Simulation summary

We ran r2SCAN+rVV10 on Hg₃ZrSe₂Br₆ (P3̄m1) and found that its EFG Vzz (Zr) is 0.62 ×10²¹ V/m², its Zr-site field-gradient asymmetry parameter is 0.00, its absolute value of eQV_zz/h at the zirconium nucleus is 2.66 MHz, its highest-frequency Zr NQR line is 0.798 MHz, its EFG Vzz (Se) is -13.4 ×10²¹ V/m² and its Se-site field-gradient asymmetry parameter is 0.00. When Li₄Sr₃P₄ (Immm) is calculated with DFT (r2SCAN), the mh* along b is 0.29 mₑ, the hole effective mass along the a axis is 0.35 mₑ and the mh* along c is 2.1 mₑ. We ran r2SCAN+U shifted to the HSE06 gap on Rb₂PbCoF₆ (C2/m) and found that its direct absorption edge (α = 1 μm⁻¹) is 5.67 eV, its computed absorption threshold measured from the band-gap energy is 0.63 eV, its direct absorption edge (α = 10 μm⁻¹) is 6.13 eV, its α_dir(589 nm) is 0.00 per μm and its ideal solar cell efficiency η (thickness L = 0.5 μm, direct absorption) is 0.0 %. When Ag₃CoCl₂F₆ (P1̄) is calculated with r2SCAN+U, the computed direct gap Eg^dir is 0.27 eV. We ran DFT (r2SCAN) on Ra₂CmO₄ (Pbam) and found that its net magnetisation is 0.00 μB per formula unit. We ran DFT (r2SCAN) on TiIr₄Ga₃ (Pmma) and found that its Re(ε) at 633 nm is 4.5 and its imaginary part of the dielectric constant at a wavelength of 633 nm is 23. We ran DFT (r2SCAN) on BaCoOS (Cmcm) and found that its EFG Vzz (S) is 5.69 ×10²¹ V/m², its S-site field-gradient asymmetry parameter is 0.94, its absolute value of eQV_zz/h at the sulfur nucleus is 9.54 MHz and its highest-frequency S NQR line is 5.43 MHz. We ran r2SCAN+rVV10 on CsKPtP₂ (Cmcm) and found that its 3p-projected electron count per P site in the occupied bands is 3.9 and its occupied P 3p band centre relative to the VBM is -3.26 eV. When Rb3SmTb2S6 (C2/m) is calculated with r2SCAN+rVV10 (remark: 4f levels left out), the energy above the hull (EAH) is 1 meV per atom and the mass density is 4.62 g cm⁻³. When MgP (P4₂/mnm) is calculated with DFT (r2SCAN), the P–P nearest-neighbor distance is 2.23 Å and the dNN(Mg–P) is 2.58 Å. When MgMnCl₄ (R3̄m) is calculated with r2SCAN+U+rVV10, the electron effective mass for density of states calculations is 4.0 mₑ, the effective density of states at the conduction band edge at 300 K is 2e+20 per cm³, the gap to the next-higher conduction band in the same spin channel is 0.97 eV, the energy offset to the CBM of the other spin channel is 0.92 eV, the effective mass of holes is 2.8 mₑ and the mh* (DOS) is 3.6 mₑ. When Au₁₀In₃ (P6₃/m) is calculated with DFT (r2SCAN), the interband ε2 at 0.5 eV is 77, the interband ε2 at 0.75 eV is 68, the interband ε2 at 1 eV is 29, the interband ε2 at 1.25 eV is 17, the interband ε2 at 1.5 eV is 11 and the interband ε2 at 2 eV is 8.0. We ran hybrid DFT (HSE06) on CsSbSe₂ (P2₁/c) and found that its computed direct gap Eg^dir is 2.19 eV, its computed Eg (with SOC) is 1.89 eV and its computed Eg^dir (with SOC) is 2.16 eV. When Ca₂PtAl₄Ge₂ (I4/mmm) is calculated with DFT (r2SCAN), the absolute value of eQV_zz/h at the aluminum nucleus is 12.3 MHz, the highest-frequency Al NQR line is 3.34 MHz, the EFG Vzz (Ge) is -2.05 ×10²¹ V/m², the Ge-site field-gradient asymmetry parameter is 0.00, the absolute value of eQV_zz/h at the germanium nucleus is 9.70 MHz and the highest-frequency Ge NQR line is 1.62 MHz. When Cr3MnGa2 (P4mm) is calculated with DFT (r2SCAN), the slope of ln(magnetic moment) vs. ln(volume) is 1.25 and the hydrostatic bulk modulus is 89.4 GPa. We ran DFT (r2SCAN) on Fe₂AsS₃ (Pm) and found that its iron 3d density of states at the Fermi energy per eV per iron atom is 0.10, its arsenic 4s density of states at the Fermi energy per eV per arsenic atom is 0.001, its arsenic 4p density of states at the Fermi energy per eV per arsenic atom is 0.064 and its sulfur 3p density of states at the Fermi energy per eV per sulfur atom is 0.050. When C₄₅H₂₇EuO₆ (P1) is calculated with r2SCAN+rVV10, the formation energy per atom is -0.19 eV per atom. We ran r2SCAN+rVV10 on Ag₂NiV₂Te₆ (P1̄) and found that its 5s-projected electron count per Te site in the occupied bands is 1.8, its normalized first moment of the occupied Te 5s projected density of states about EF is -11.42 eV, its 5p-projected electron count per Te site in the occupied bands is 4.4 and its normalized first moment of the occupied Te 5p projected density of states about EF is -3.03 eV. We ran DFT (r2SCAN) on YIrH5 (Immm) and found that its reflectance dip wavelength is 440 nm and its reflectivity at the bottom of the spectral dip is 21 %. We ran DFT (r2SCAN) on CaPtV2O8 (P-3m1) and found that its dNN(V–O) is 1.62 Å, its dNN(Pt–O) is 1.97 Å and its dNN(Ca–O) is 2.44 Å. We ran DFT (r2SCAN) on TiFeCoNi (Pmmm) and found that its interband ε2 at 3 eV is 23 and its interband ε2 at 5 eV is 8.2. When Mn₃In₂Cl₈ (C2/m) is calculated with r2SCAN+U+rVV10, the electron band mass is 4.90 mₑ. We ran DFT (r2SCAN) on Zn₂P₂O₇ (P1̄) and found that its elastic modulus c24 is -6.8 GPa, its elastic modulus c25 is 15.7 GPa, its elastic modulus c26 is 24.8 GPa, its elastic modulus c34 is 3.0 GPa, its elastic modulus c35 is 38.1 GPa and its elastic modulus c36 is 25.2 GPa. When YCrGa5 (P4/mmm) is calculated with DFT (r2SCAN), the slope of ln(magnetic moment) vs. ln(volume) is 0.95 and the hydrostatic bulk modulus is 75.4 GPa. We ran DFT (r2SCAN) on Bi₂ReO₆ (Aea2) and found that its Fermi-level density of states is 0.29 per eV per atom. We ran DFT (r2SCAN) on RbCoPu₂S₄ (Cmcm) and found that its normalized first moment of the occupied Pu 5f projected density of states about EF is -1.00 eV, its 3p-projected electron count per S site in the occupied bands is 4.7 and its normalized first moment of the occupied S 3p projected density of states about EF is -3.78 eV. When C₄H₁₀BaN₈O₆ (P1̄) is calculated with r2SCAN+rVV10 shifted to the HSE06 gap, the n(0) is 1.75, the high-frequency dielectric constant is 3.06, the refractive index at 589 nm is 1.82, the zero-frequency electronic birefringence Δn(0) is 0.466, the refractive-index anisotropy at 589 nm is 0.589 and the V-number is 9.8. When FeSe₂F₂ (Cmmm) is calculated with r2SCAN+rVV10, the formation energy per atom is -1.22 eV per atom. When RbAg₄Cu₃F₁₂ (Im3̄) is calculated with r2SCAN+U, the m(Ag) is 0.18 μ_B, the m(Cu) is 0.76 μ_B and the m(F) is 0.08 μ_B. We ran DFT (r2SCAN) on Zr₂NbB₆ (P6/mmm) and found that its Fermi-level density of states is 0.20 per eV per atom. When LaScPd₂Si₂ (P3̄m1) is calculated with DFT (r2SCAN), the σ_abs/V for a small spherical nanoparticle in water at λ = 400–700 nm is 16 μm²/μm³ and the σ_abs/V for a small spherical nanoparticle in water at λ = 700–1350 nm is 8.3 μm²/μm³. We ran DFT (r2SCAN) on Rh3Ga2Al (P4/mmm) (remark: metallic, and in good metals electrons carry most of the heat) and found that its K/G is 2.40, its longitudinal sound velocity vL is 5.82 km/s, its shear sound velocity is 3.02 km/s, its mean sound velocity vm is 3.38 km/s, its Debye characteristic temperature is 423 K and its κL,min is 1.2 W/m·K.